With optB88-vdW//rev-vdW-DF2, we obtain for CH3CH adsorbed on Ir(111) (remark: the same calculation in rev-vdW-DF2 missed its lab check) a formation energy ΔE_f with respect to gaseous CH₄ and H₂ of 1.15 eV.

Calculations on the removal of one surface atom as AlF(g) on initially clean Al(111) after adsorption of 7.3 F atoms per nm² (0.83 nm² cell) with RPBE//r²SCAN+rVV10 (remark: not checked against measurements; a rebuilt layer, which a real surface needn't reach; an upper bound) yield a minimum removal energy over the sites sampled, any ligands coming from the surface of 1.82 eV.

With PBE0-D3(BJ), we obtain for gaseous Hf(SiMe3)4 a molecular dipole moment of 0.15 D, an orbital energy of the HOMO of -5.94 eV, a theoretical HOMO-LUMO separation of 3.91 eV, a vibrational zero-point energy of 1160.4 kJ/mol, a S°(298 K) of 907 J/(mol K) and a calculated harmonic wavenumber of the strongest IR absorption band of 851 cm-1.

With PBEsol on rescaled r²SCAN geometries, we obtain for the Ti-Ti pair (Ti on Al's site) in cubic nickel monoaluminide in Pm-3m, cubic (CsCl type structure, 108-site supercell, 4.99 Å apart, on lattice sites 4.96 Å apart, sharing 1 host neighbour) (remark: not checked against measurements) a binding energy (positive for attraction) of -0.068 eV.